Relaxed structures from a DFT study of interstitial H near the interface of HfO2 on Ge(001)

They can include metastable forms and reference structures, such as a clean host or a free molecule. Learned potentials proposed many of the starting structures, and made any amorphous part.

A periodic cell (Ge88H5Hf37O86, charge +1), relaxed in r2SCAN:
216
Lattice="11.3521 0 0 0 11.3521 0 -0.0988 -0.4446 27.7928" pbc="T T T"
Ge 0.347 2.483 0.483
Ge 5.794 7.982 0.526
Ge 11.077 8.77 0.498
Ge 2.636 0.085 0.607
Ge 3.233 5.051 0.636
Ge 8.08 5.556 0.59
Ge 5.073 3.276 0.654
Ge 8.752 11.284 0.777
Ge 9.788 7.033 1.714
Ge 7.04 9.787 1.756
Ge 4.19 1.399 1.935
Ge 1.438 4.111 1.965
Ge 4.156 6.911 1.966
Ge 1.289 9.927 1.988
Ge 10.089 1.42 2.09
Ge 6.883 4.104 2.08
Ge 11.265 5.619 3.18
Ge 5.643 11.247 3.216
Ge 2.751 8.437 3.29
Ge 8.454 8.424 3.277
Ge 8.48 2.762 3.372
Ge 2.766 2.693 3.454
Ge 5.597 5.619 3.486
Ge -0.001 11.283 3.538
Ge 7.061 1.27 4.71
Ge 9.897 4.241 4.731
Ge 1.334 6.99 4.681
Ge 4.22 9.861 4.697
Ge 4.184 4.148 4.822
Ge 7.063 7.06 4.789
Ge 9.846 9.818 4.776
Ge 1.41 1.338 4.921
Ge 5.663 2.719 6.143
Ge 2.753 5.598 6.149
Ge 11.301 8.399 6.138
Ge 11.301 2.809 6.201
Ge 8.491 5.641 6.179
Ge 5.631 8.472 6.17
Ge 2.857 11.247 6.223
Ge 8.449 11.251 6.177
Ge 7.071 4.17 7.545
Ge 4.187 7.023 7.545
Ge 4.28 1.335 7.616
Ge 9.873 1.346 7.568
Ge 1.386 4.214 7.623
Ge 9.912 7.029 7.62
Ge 1.38 9.812 7.555
Ge 7.055 9.862 7.621
Ge 11.313 -0.101 8.943
Ge 5.624 5.593 8.932
Ge 5.67 -0.075 9.048
Ge 2.844 2.776 8.994
Ge 8.498 2.796 8.985
Ge -0.022 5.625 9.037
Ge 2.778 8.413 8.987
Ge 8.512 8.472 9.03
Ge 1.395 1.312 10.32
Ge 7.058 7.001 10.336
Ge 7.12 1.37 10.406
Ge 4.242 4.221 10.433
Ge 9.947 4.175 10.427
Ge 4.198 9.828 10.379
Ge 1.362 7.061 10.472
Ge 9.953 9.884 10.483
Ge 5.629 8.397 11.738
Ge 2.753 -0.107 11.758
Ge 0.05 2.704 11.784
Ge 5.698 2.773 11.799
Ge 2.758 5.612 11.846
Ge 8.518 5.657 11.761
Ge 8.582 0.033 11.86
Ge 0.004 8.482 11.983
Ge 7.042 9.931 13.04
Ge 4.165 1.356 13.078
Ge 7.26 4.096 13.166
Ge 4.181 7.032 13.216
Ge 1.328 4.202 13.251
Ge 9.895 7.019 13.334
Ge 10.052 1.375 13.369
Ge 1.436 9.946 13.421
Ge 5.886 5.705 14.26
Ge 5.51 -0.142 14.389
Ge 2.68 2.615 14.533
Ge 10.827 5.122 14.525
Ge 8.216 8.415 14.512
Ge 9.163 3.298 14.572
O 6.851 7.21 14.688
Ge 3.181 8.754 14.66
Ge 0.245 0.207 14.951
O 4.407 10.019 15.209
O 1.525 1.452 15.437
H 6.346 0.54 15.474
O 3.645 2.818 15.971
O 5.839 5.276 15.977
H 11.294 5.313 15.955
O 3.038 5.537 16.153
O 8.061 8.799 16.245
O 8.929 2.917 16.314
O 2.682 8.416 16.296
O 10.91 -0.217 16.53
O 8.581 5.871 16.665
Hf 6.737 7.107 16.839
O 0.169 7.751 16.903
O 5.138 8.102 17.154
O 8.142 0.37 17.253
O 4.515 0.58 17.255
O 5.917 3.037 17.346
O 2.238 10.744 17.336
Hf 2.646 1.417 17.445
Hf 4.234 4.475 17.359
Hf 1.971 6.711 17.369
Hf 7.665 4.149 17.479
Hf 4.187 9.842 17.515
Hf 0.591 9.581 17.888
Hf 6.382 1.149 17.974
Hf 9.833 1.477 18.026
O 0.39 5.486 17.98
O 2.535 3.406 18.063
Hf 9.99 6.826 18.095
Hf 8.264 9.864 18.184
O 6.164 10.29 18.238
O 6.096 5.579 18.31
O 0.695 1.552 18.429
O 10.034 8.914 18.421
O 7.819 7.686 18.537
O 3.357 5.863 18.676
O 8.004 2.496 18.79
O 1.902 8.211 18.837
O 10.294 3.319 18.858
O 8.494 5.154 19.03
Hf 0.859 3.8 19.062
O 9.697 -0.082 19.219
O 3.174 1.226 19.52
O 3.931 9.848 19.526
O 0.901 10.323 19.767
O 5.909 0.925 19.889
O 4.536 3.705 19.893
Hf 6.936 6.434 19.928
O 10.354 6.766 20.02
O 7.717 10.027 20.171
Hf 1.574 0.766 20.529
Hf 9.011 3.82 20.499
O 5.975 8.104 20.503
Hf 5.721 10.187 20.539
O 1.479 5.019 20.583
Hf 3.493 5.33 20.63
Hf 2.405 8.94 20.713
O 0.859 2.6 20.843
Hf 4.631 2.057 20.942
H 10.807 2.065 20.876
O 9.833 1.852 20.989
Hf 9.379 10.542 21.172
O 3.315 7.218 21.338
O 7.929 5.426 21.356
O 5.421 5.735 21.454
O 10.485 4.539 21.657
Hf 10.719 6.792 21.93
O 0.797 8.293 22.02
O 9.424 8.636 22.012
O 4.165 9.496 21.978
O 1.984 10.657 21.95
O 3.04 1.547 22.088
O 7.978 3.075 22.17
O 5.392 0.307 22.261
O 10.865 -0.168 22.39
O 3.024 4.276 22.406
Hf 5.114 7.702 22.367
O 8.246 0.213 22.501
Hf 0.977 3.994 22.467
O 5.309 3.097 22.667
Hf 6.719 4.577 22.77
O 6.691 9.223 22.804
Hf 9.445 1.871 23.029
Hf 3.559 -0.161 23.229
O 0.727 5.831 23.333
O 0.12 2.259 23.404
O 6.695 6.727 23.39
Hf 0.538 9.796 23.401
O 9.417 6.435 23.478
Hf 8.283 8.208 23.745
Hf 6.651 -0.259 23.869
Hf 3.754 3.314 23.997
O 2.385 9.82 24.244
O 4.53 7.533 24.314
O 9.299 3.389 24.528
O 10.326 8.992 24.505
O 1.766 3.75 24.585
O 2.966 1.425 24.684
O 7.149 4.669 24.746
O 4.886 10.458 24.658
O 9.406 0.936 24.837
O 6.824 1.533 24.904
O 4.61 4.805 24.921
O 7.974 9.915 24.963
O 0.315 -0.171 25.106
Hf 0.979 1.752 25.149
Hf 9.149 5.386 25.174
Hf 5.939 6.339 25.32
Hf 1.359 5.745 25.352
O 7.981 7.058 25.558
Hf 3.565 8.864 25.573
O 2.086 7.534 25.687
Hf 9.774 10.521 25.683
Hf 8.302 2.273 25.912
O 10.905 5.715 26.038
O 11.052 2.426 26.646
O 5.124 7.834 26.687
O 2.395 4.956 26.916
H 5.496 2.431 27.05
O 8.512 4.136 27
H 0.29 7.961 26.972
O 8.487 0.511 27.125
O 3.274 9.984 27.214
O 1.517 0.915 27.583
O 6.599 6.067 27.656
O 9.864 9.712 27.664

A periodic cell (Ge88H5Hf37O86, charge +1), relaxed in r2SCAN:
216
Lattice="11.3521 0 0 0 11.3521 0 -0.0988 -0.4446 27.7928" pbc="T T T"
Ge 11.068 8.85 0.417
Ge 0.409 2.499 0.486
Ge 8.188 5.54 0.521
Ge 5.886 7.97 0.496
Ge 2.71 0.077 0.594
Ge 8.739 0.041 0.657
Ge 5.15 3.26 0.674
Ge 3.348 5.038 0.71
Ge 9.844 7.062 1.66
Ge 7.092 9.825 1.709
Ge 4.234 1.399 1.946
Ge 1.318 9.932 1.939
Ge 10.108 1.44 2.042
Ge 1.497 4.117 1.975
Ge 6.969 4.127 2.05
Ge 4.246 6.928 1.975
Ge 11.307 5.639 3.156
Ge 8.5 8.443 3.236
Ge 5.683 11.24 3.21
Ge 2.786 8.444 3.259
Ge 8.526 2.774 3.36
Ge 2.808 2.693 3.466
Ge 5.675 5.623 3.481
Ge 0.021 11.288 3.486
Ge 7.1 1.278 4.696
Ge 9.933 4.256 4.717
Ge 1.375 6.998 4.663
Ge 4.244 9.863 4.685
Ge 4.238 4.156 4.812
Ge 7.113 7.081 4.777
Ge 9.887 9.824 4.75
Ge 1.423 1.332 4.903
Ge 5.695 2.714 6.142
Ge 2.789 5.603 6.133
Ge -0.02 8.4 6.124
Ge 8.485 -0.099 6.158
Ge 11.321 2.809 6.19
Ge 8.521 5.647 6.173
Ge 5.652 8.47 6.159
Ge 2.87 11.241 6.213
Ge 7.094 4.171 7.547
Ge 4.206 7.024 7.548
Ge 4.294 1.33 7.607
Ge 9.89 1.348 7.571
Ge 1.412 4.213 7.6
Ge 9.94 7.029 7.612
Ge 1.398 9.806 7.559
Ge 7.081 9.867 7.598
Ge -0.024 -0.105 8.948
Ge 5.631 5.583 8.938
Ge 5.69 -0.086 9.033
Ge 2.852 2.774 8.983
Ge 8.503 2.786 8.999
Ge -0.005 5.607 9.024
Ge 2.787 8.403 9.003
Ge 8.525 8.472 9.013
Ge 1.402 1.321 10.323
Ge 7.062 7.011 10.322
Ge 7.107 1.359 10.423
Ge 4.239 4.205 10.441
Ge 9.96 4.168 10.429
Ge 4.22 9.83 10.379
Ge 1.359 7.031 10.478
Ge 9.949 9.882 10.48
Ge 2.795 -0.077 11.746
Ge 8.517 5.662 11.739
Ge 5.626 8.378 11.75
Ge 0.029 2.674 11.808
Ge 5.676 2.758 11.828
Ge 8.573 0.021 11.875
Ge 2.738 5.566 11.867
Ge -0.009 8.462 11.969
Ge 7.278 4.087 13.137
Ge 7.049 9.904 13.063
Ge 4.155 1.361 13.175
Ge 4.191 6.968 13.22
Ge 1.323 4.134 13.294
Ge 9.879 6.995 13.338
Ge 1.47 9.936 13.328
Ge 10.034 1.343 13.409
Ge 5.883 5.627 14.301
Ge 5.51 -0.183 14.434
Ge 10.806 5.087 14.509
Ge 8.169 8.348 14.539
Ge 9.117 3.283 14.605
Ge 3.193 8.748 14.587
Ge 2.607 2.535 14.684
O 6.734 7.217 14.711
Ge 0.242 0.081 14.895
O 4.4 9.983 15.241
O 1.457 1.336 15.532
H 6.315 0.48 15.571
H 11.258 5.352 15.927
O 5.832 5.18 16.023
O 3.482 2.821 16.162
O 2.581 8.462 16.187
O 8.717 3.002 16.323
O 7.96 8.796 16.253
O 10.845 10.802 16.333
O 3.002 5.611 16.356
O 8.433 5.924 16.658
Hf 6.532 7.104 16.855
O 0.016 7.924 16.98
O 4.894 8.013 17.239
O 4.282 0.523 17.338
Hf 1.844 6.931 17.374
O 8.057 0.483 17.491
O 5.766 3.003 17.498
Hf 7.474 4.165 17.452
O 2.053 10.638 17.519
Hf 3.962 4.378 17.552
Hf 3.976 9.782 17.552
Hf 2.386 1.313 17.69
O 0.237 5.656 17.823
Hf 6.166 1.069 17.935
Hf 0.217 9.71 18.001
O 2.143 3.328 18.147
Hf 9.791 6.714 18.143
Hf 8.14 9.804 18.142
O 6.073 10.248 18.175
O 5.81 5.587 18.377
O 0.467 1.129 18.55
Hf 9.718 1.524 18.487
O 7.575 7.684 18.519
O 9.826 8.602 18.772
O 2.764 5.676 18.895
O 1.895 8.314 18.862
O 9.819 10.879 18.872
O 8.035 2.705 18.983
O 10.479 3.45 18.985
O 8.32 5.239 18.955
Hf 0.87 4.407 19.219
O 3.922 9.889 19.576
O 5.736 0.944 19.841
O 2.839 1.141 19.766
O 4.214 3.728 19.86
Hf 6.766 6.418 19.927
O 0.573 10.141 20.04
O 10.296 6.111 20.126
O 7.715 10.145 20.129
Hf 9.025 3.985 20.44
O 5.937 8.134 20.509
Hf 0.994 0.702 20.612
O 10.069 1.349 20.605
Hf 5.715 10.214 20.565
Hf 2.428 9.039 20.746
O 1.075 2.814 20.818
Hf 3.409 5.399 20.843
Hf 4.437 2.059 20.902
H 0.095 2.957 20.943
O 1.256 5.384 21.044
Hf 9.522 10.403 20.98
O 7.861 5.425 21.328
O 3.343 7.317 21.346
O 5.367 5.746 21.478
O 10.473 3.834 21.882
Hf 10.944 6.762 21.922
O 9.543 8.552 21.889
O 8.06 3 22.048
O 4.184 9.519 22.037
O 2.033 10.783 21.958
O 0.896 8.292 22.135
O 5.432 0.305 22.209
O 10.933 -0.138 22.352
O 8.371 0.13 22.363
Hf 5.172 7.736 22.413
O 3.2 1.724 22.458
O 5.349 3.125 22.499
O 3.04 4.328 22.517
Hf 1.042 3.948 22.745
O 6.758 9.194 22.731
Hf 9.677 1.836 22.759
Hf 6.782 4.486 22.768
Hf 3.649 -0.143 23.281
O 0.358 2.084 23.445
O 9.53 6.417 23.351
O 6.768 6.676 23.379
Hf 0.603 9.857 23.455
O 0.62 5.732 23.556
Hf 6.8 -0.202 23.745
Hf 8.379 8.189 23.657
Hf 3.886 3.172 23.99
O 4.593 7.473 24.333
O 2.439 9.869 24.296
O 9.538 3.407 24.413
O 10.327 9.055 24.428
O 9.289 0.974 24.616
O 5.008 10.42 24.61
O 6.713 1.619 24.733
O 1.907 3.712 24.703
O 7.373 4.534 24.732
O 4.873 4.714 24.791
O 3.131 1.388 24.912
O 7.974 9.88 24.896
O 0.296 -0.152 25.134
Hf 9.367 5.376 25.086
Hf 1.151 1.697 25.271
Hf 6.072 6.293 25.304
Hf 1.456 5.749 25.502
O 8.126 7 25.463
Hf 8.249 2.437 25.634
Hf 3.685 8.877 25.567
Hf 9.716 10.627 25.596
O 2.172 7.55 25.694
O 10.992 5.745 26.183
O 11.19 2.482 26.645
O 5.231 7.813 26.65
O 8.631 4.124 26.941
H 0.274 8.066 26.883
O 8.5 0.603 26.978
H 5.521 2.436 27.049
O 2.594 5 26.962
O 3.386 9.973 27.222
O 1.575 0.903 27.57
O 6.697 6.058 27.598
O 9.849 9.791 27.584

A periodic cell (Ge88H5Hf37O86, net moment 1 μB), relaxed in r2SCAN:
216
Lattice="11.3521 0 0 0 11.3521 0 -0.0988 -0.4446 27.7928" pbc="T T T"
Ge 11.089 8.878 0.411
Ge 0.446 2.514 0.488
Ge 8.215 5.556 0.525
Ge 5.917 7.979 0.495
Ge 2.737 0.089 0.598
Ge 8.763 0.074 0.661
Ge 5.193 3.279 0.671
Ge 3.396 5.048 0.693
Ge 9.872 7.09 1.652
Ge 7.125 9.84 1.707
Ge 4.268 1.417 1.94
Ge 1.342 9.946 1.943
Ge 1.544 4.136 1.963
Ge 4.274 6.939 1.975
Ge 10.142 1.464 2.051
Ge 7.002 4.142 2.059
Ge 11.327 5.641 3.132
Ge 8.523 8.45 3.235
Ge 5.706 11.246 3.203
Ge 2.804 8.45 3.26
Ge 8.556 2.788 3.373
Ge 0.042 -0.054 3.491
Ge 2.834 2.702 3.461
Ge 5.696 5.632 3.487
Ge 7.124 1.283 4.698
Ge 9.973 4.274 4.721
Ge 1.391 6.998 4.659
Ge 4.269 9.871 4.683
Ge 4.258 4.16 4.819
Ge 7.139 7.089 4.783
Ge 9.906 9.829 4.756
Ge 1.447 1.341 4.906
Ge 5.711 2.709 6.146
Ge 2.798 5.6 6.136
Ge -0.009 8.391 6.125
Ge -0.018 2.804 6.193
Ge 8.535 5.641 6.172
Ge 5.663 8.466 6.158
Ge 2.883 11.236 6.21
Ge 8.498 11.252 6.166
Ge 4.305 1.324 7.612
Ge 9.909 1.343 7.581
Ge 1.424 4.206 7.61
Ge 7.111 4.165 7.553
Ge 4.221 7.018 7.552
Ge 9.946 7.023 7.62
Ge 1.41 9.799 7.56
Ge 7.092 9.858 7.606
Ge 5.629 5.558 8.94
Ge -0.028 -0.133 8.95
Ge 5.694 -0.099 9.039
Ge 2.854 2.757 8.989
Ge 8.508 2.769 9.005
Ge -0.006 5.593 9.033
Ge 2.788 8.386 9.002
Ge 8.523 8.451 9.024
Ge 1.396 1.302 10.325
Ge 7.062 6.981 10.335
Ge 7.113 1.344 10.435
Ge 9.958 4.152 10.446
Ge 4.22 9.812 10.382
Ge 4.245 4.185 10.455
Ge 1.361 7.017 10.486
Ge 9.954 9.862 10.494
Ge 2.784 -0.103 11.745
Ge 0.019 2.647 11.818
Ge 5.675 2.731 11.847
Ge 8.507 5.628 11.769
Ge 5.613 8.346 11.751
Ge 8.563 -0.011 11.882
Ge 2.723 5.535 11.866
Ge -0.021 8.427 11.98
Ge 7.038 9.87 13.069
Ge 4.146 1.329 13.182
Ge 7.275 4.047 13.186
Ge 4.173 6.938 13.221
Ge 1.314 4.109 13.305
Ge 1.462 9.908 13.329
Ge 10.018 1.315 13.421
Ge 9.876 6.963 13.365
Ge 5.855 5.593 14.317
Ge 5.49 -0.227 14.436
Ge 10.8 5.051 14.526
Ge 8.149 8.312 14.549
Ge 3.174 8.714 14.59
Ge 2.594 2.501 14.683
Ge 9.122 3.241 14.667
O 6.709 7.184 14.736
Ge 0.228 0.05 14.892
O 4.394 9.933 15.261
O 1.443 1.305 15.546
H 6.294 0.441 15.576
H 11.263 5.329 15.938
O 5.792 5.16 16.049
O 3.467 2.797 16.168
O 2.562 8.439 16.197
O 7.939 8.765 16.269
O 10.828 10.777 16.335
O 8.767 2.956 16.412
O 2.973 5.59 16.361
O 8.408 5.887 16.68
Hf 6.511 7.077 16.873
O -0.009 7.907 16.999
O 4.254 0.486 17.325
O 4.865 7.968 17.278
Hf 1.824 6.912 17.384
O 8.027 0.465 17.487
O 5.765 2.972 17.498
Hf 7.472 4.139 17.481
Hf 3.952 4.362 17.544
O 2.03 10.616 17.533
Hf 3.947 9.745 17.556
Hf 2.364 1.295 17.675
Hf 6.131 1.031 17.912
O 0.218 5.646 17.85
Hf 0.193 9.7 18.003
O 2.129 3.311 18.145
Hf 8.123 9.789 18.142
Hf 9.77 6.706 18.166
O 6.054 10.213 18.176
O 5.805 5.556 18.402
O 0.449 1.124 18.544
Hf 9.695 1.529 18.464
O 7.571 7.657 18.533
O 9.808 8.6 18.792
O 2.755 5.661 18.894
O 1.886 8.3 18.871
O 9.799 10.882 18.856
O 8.027 2.688 19.021
O 10.467 3.442 19.007
O 8.311 5.218 18.982
Hf 0.864 4.383 19.224
O 3.91 9.876 19.582
O 5.718 0.92 19.825
O 2.824 1.128 19.756
O 4.201 3.716 19.848
Hf 6.76 6.395 19.947
O 0.539 10.129 20.048
O 10.27 6.126 20.147
O 7.709 10.136 20.131
Hf 9.01 3.962 20.468
O 5.933 8.117 20.517
Hf 0.979 0.692 20.602
O 10.071 1.333 20.605
Hf 5.709 10.196 20.566
O 1.071 2.801 20.826
Hf 3.403 5.392 20.839
Hf 2.42 9.027 20.751
Hf 4.425 2.042 20.879
H 0.091 2.945 20.949
O 1.244 5.377 21.043
Hf 9.525 10.399 20.968
O 7.84 5.394 21.354
O 3.336 7.307 21.35
O 5.354 5.735 21.494
O 10.471 3.817 21.892
Hf 10.943 6.763 21.93
O 9.546 8.553 21.894
O 4.179 9.505 22.042
O 2.029 10.776 21.952
O 8.06 2.983 22.087
O 0.898 8.289 22.148
O 5.434 0.29 22.2
O 10.932 -0.14 22.357
O 8.374 0.117 22.362
O 3.203 1.709 22.449
Hf 5.169 7.725 22.423
O 5.349 3.097 22.463
O 3.033 4.305 22.497
O 6.756 9.187 22.733
Hf 9.688 1.822 22.765
Hf 1.038 3.94 22.752
Hf 6.757 4.469 22.803
Hf 3.652 -0.153 23.275
O 9.538 6.419 23.358
O 6.779 6.675 23.384
O 0.369 2.077 23.454
Hf 0.603 9.859 23.462
O 0.627 5.726 23.563
Hf 6.806 -0.197 23.74
Hf 8.383 8.192 23.658
Hf 3.895 3.153 23.961
O 4.598 7.465 24.341
O 2.442 9.87 24.3
O 9.57 3.413 24.429
O 10.329 9.059 24.432
O 9.283 0.98 24.614
O 5.012 10.416 24.606
O 6.715 1.629 24.722
O 1.929 3.707 24.698
O 4.939 4.708 24.674
O 7.404 4.527 24.759
O 3.151 1.38 24.903
O 7.974 9.885 24.896
O 0.296 -0.147 25.135
Hf 9.394 5.374 25.098
Hf 1.171 1.693 25.28
Hf 6.097 6.296 25.309
Hf 1.479 5.75 25.503
O 8.137 7.003 25.463
Hf 8.251 2.454 25.634
Hf 3.698 8.88 25.571
Hf 9.715 10.636 25.598
O 2.181 7.555 25.687
O 11.021 5.745 26.195
O 11.228 2.5 26.645
O 5.251 7.818 26.647
O 8.664 4.13 26.949
O 2.679 5.012 26.924
H 0.304 8.103 26.877
O 8.511 0.631 26.975
H 5.568 2.462 27.042
O 3.403 9.976 27.221
O 1.6 0.906 27.556
O 6.711 6.054 27.585
O 9.872 9.826 27.576

A periodic cell (Ge88H5Hf37O86, net moment 1 μB), relaxed in r2SCAN:
216
Lattice="11.3521 0 0 0 11.3521 0 -0.0988 -0.4446 27.7928" pbc="T T T"
Ge 11.089 8.885 0.406
Ge 0.449 2.525 0.483
Ge 8.222 5.566 0.506
Ge 5.916 7.992 0.487
Ge 2.734 0.09 0.591
Ge 8.756 0.083 0.663
Ge 5.191 3.289 0.664
Ge 3.391 5.057 0.69
Ge 9.876 7.093 1.644
Ge 7.124 9.847 1.708
Ge 4.269 1.422 1.929
Ge 1.34 9.954 1.94
Ge 10.142 1.474 2.044
Ge 1.546 4.141 1.966
Ge 7.006 4.155 2.045
Ge 4.276 6.948 1.968
Ge 11.329 5.648 3.13
Ge 8.526 8.454 3.228
Ge 5.705 11.254 3.199
Ge 2.805 8.458 3.255
Ge 8.555 2.799 3.364
Ge 0.041 -0.045 3.487
Ge 2.839 2.705 3.457
Ge 5.699 5.639 3.478
Ge 7.126 1.292 4.691
Ge 9.973 4.281 4.716
Ge 1.393 7.005 4.656
Ge 9.907 9.836 4.75
Ge 4.27 9.879 4.678
Ge 4.263 4.166 4.811
Ge 7.141 7.095 4.777
Ge 1.449 1.347 4.902
Ge 5.714 2.717 6.142
Ge 2.803 5.606 6.13
Ge -0.007 8.399 6.121
Ge 8.5 -0.092 6.16
Ge -0.015 2.811 6.188
Ge 8.537 5.648 6.168
Ge 5.666 8.473 6.152
Ge 2.884 11.242 6.208
Ge 7.114 4.173 7.549
Ge 4.225 7.025 7.547
Ge 4.308 1.332 7.608
Ge 9.912 1.35 7.575
Ge 1.429 4.212 7.604
Ge 9.949 7.031 7.617
Ge 1.412 9.806 7.557
Ge 7.095 9.865 7.599
Ge -0.027 -0.126 8.948
Ge 5.633 5.566 8.937
Ge 5.698 -0.093 9.034
Ge 2.857 2.764 8.987
Ge 8.513 2.778 8.998
Ge 0.002 5.601 9.027
Ge 2.793 8.392 8.997
Ge 8.524 8.459 9.021
Ge 1.401 1.306 10.325
Ge 7.063 6.99 10.335
Ge 7.117 1.351 10.427
Ge 9.965 4.16 10.437
Ge 4.225 9.818 10.377
Ge 4.248 4.195 10.452
Ge 1.368 7.024 10.482
Ge 9.954 9.869 10.492
Ge 2.791 -0.101 11.743
Ge 0.022 2.655 11.813
Ge 5.68 2.738 11.838
Ge 8.519 5.639 11.76
Ge 5.611 8.353 11.754
Ge 8.563 -0.002 11.879
Ge 2.728 5.544 11.868
Ge -0.016 8.434 11.973
Ge 7.035 9.88 13.067
Ge 4.153 1.336 13.174
Ge 7.287 4.053 13.168
Ge 4.172 6.948 13.234
Ge 1.317 4.117 13.302
Ge 1.472 9.904 13.326
Ge 10.029 1.317 13.416
Ge 9.888 6.971 13.363
Ge 5.876 5.605 14.299
Ge 5.484 -0.222 14.437
Ge 10.81 5.062 14.535
Ge 8.163 8.328 14.539
Ge 3.159 8.708 14.623
Ge 2.602 2.511 14.672
Ge 9.133 3.249 14.651
O 6.722 7.2 14.718
Ge 0.245 0.049 14.882
O 4.367 9.957 15.262
O 1.459 1.306 15.536
H 6.289 0.441 15.576
O 5.828 5.17 16.033
H 11.267 5.334 15.953
O 3.47 2.818 16.155
O 2.541 8.447 16.233
O 7.947 8.782 16.259
O 10.86 10.769 16.327
O 8.762 2.968 16.395
O 2.974 5.619 16.381
O 8.416 5.909 16.671
Hf 6.521 7.1 16.856
O -0.042 7.893 17.032
O 4.89 8.017 17.243
O 4.27 0.513 17.329
Hf 7.453 4.167 17.418
Hf 1.795 6.901 17.425
O 8.027 0.474 17.466
O 5.747 2.999 17.487
Hf 3.946 4.379 17.555
Hf 3.962 9.778 17.559
O 2.034 10.634 17.56
Hf 2.377 1.307 17.663
Hf 6.151 1.068 17.931
O 0.209 5.632 17.912
Hf 0.197 9.701 18.021
O 2.15 3.318 18.137
Hf 8.122 9.8 18.133
Hf 9.777 6.718 18.195
O 6.061 10.245 18.192
Hf 9.697 1.532 18.438
O 5.768 5.598 18.384
O 0.451 1.188 18.541
O 7.574 7.669 18.525
O 9.817 10.887 18.791
O 2.737 5.663 18.914
O 1.834 8.315 18.902
O 9.809 8.614 18.851
O 7.973 2.667 18.979
O 10.419 3.454 19.021
O 8.265 5.207 18.957
Hf 0.871 4.31 19.27
O 3.916 9.884 19.583
O 2.833 1.139 19.745
O 5.716 0.947 19.84
O 4.204 3.745 19.865
Hf 6.734 6.413 19.93
O 0.503 10.188 20.069
O 7.728 10.17 20.119
O 10.219 6.148 20.174
Hf 8.899 3.91 20.404
O 5.932 8.143 20.506
Hf 0.974 0.811 20.608
O 10.022 1.319 20.569
Hf 5.723 10.221 20.57
Hf 2.401 9.08 20.756
Hf 4.405 2.064 20.881
O 1.112 2.854 20.854
Hf 3.389 5.425 20.852
Hf 9.572 10.39 20.915
O 1.223 5.395 21.067
H 11.088 3.251 21.191
O 7.806 5.374 21.322
O 3.323 7.345 21.333
O 5.34 5.769 21.49
O 10.448 3.729 21.83
Hf 10.956 6.773 21.922
O 9.556 8.573 21.891
O 4.161 9.533 22.043
O 2.007 10.832 21.961
O 8.041 2.979 22.081
O 5.417 0.317 22.209
O 0.902 8.312 22.161
O 10.898 -0.106 22.363
O 8.358 0.106 22.357
Hf 5.157 7.754 22.413
O 3.189 1.76 22.471
O 5.346 3.119 22.465
O 3.074 4.38 22.554
Hf 1.121 3.897 22.742
O 6.741 9.213 22.71
Hf 9.651 1.763 22.766
Hf 6.747 4.489 22.799
Hf 3.638 -0.127 23.282
O 9.518 6.417 23.311
O 6.779 6.698 23.366
O 0.355 2.084 23.468
Hf 0.588 9.891 23.458
O 0.559 5.647 23.566
Hf 8.382 8.206 23.628
Hf 6.799 -0.186 23.738
Hf 3.933 3.157 23.993
O 4.606 7.478 24.333
O 2.424 9.894 24.303
O 9.552 3.399 24.396
O 10.319 9.066 24.426
O 9.227 0.969 24.617
O 5.001 10.416 24.601
O 6.672 1.657 24.715
O 1.961 3.692 24.703
O 7.416 4.543 24.744
O 4.962 4.721 24.701
O 3.163 1.376 24.916
O 7.954 9.877 24.889
O 0.266 -0.133 25.14
Hf 9.416 5.376 25.055
Hf 1.176 1.693 25.286
Hf 6.115 6.322 25.303
O 8.159 7.004 25.438
Hf 1.469 5.738 25.491
Hf 8.222 2.478 25.615
O 2.174 7.543 25.639
Hf 3.688 8.885 25.555
Hf 9.691 10.63 25.601
O 11.014 5.754 26.193
O 11.246 2.526 26.64
O 5.25 7.832 26.639
O 8.663 4.133 26.933
O 2.655 5.022 26.929
H 0.303 8.114 26.871
O 8.491 0.632 26.975
H 5.563 2.474 27.033
O 3.386 9.965 27.214
O 1.597 0.909 27.551
O 6.723 6.076 27.572
O 9.861 9.826 27.577
